4H-SiC (P63mc), Ge on Si's site next to S on C's site, on the hexagonal site of C and the hexagonal site of Si, net spin 0 μB at charge +2 and 1 μB at charge +1 | HSE06 (remark: the pair isn't bound at some charges; from an extrapolated curve; such values missed their lab check) | relaxation energy in charge state +1, from the equilibrium geometry of charge state +2 0.26 eV | Huang–Rhys factor S for relaxation in charge state +1 from the geometry of charge state +2 5.2
anatase TiO2 (I41/amd), vacancy of Ti, net spin 0 μB at charge -2 and 1 μB at charge -3, in a metastable form at charge -2 | HISS (remark: one charge is never the lowest (negative U); a lower electronic state was found; such values missed their lab check) | relaxation energy in charge state -2, from the equilibrium geometry of charge state -3 3.12 eV